Computed values

Crystal & Space group & Functional & E$_f$ [eV atom⁻¹] \\
\hline
MgCu3S3Se & Pm & PET-MAD-S 1.6 (machine-learned potential) & -0.5 \\
Bi2SSeTe & R3m & PET-OMAD-S+D3(BJ) (machine-learned potential) & -0.3 \\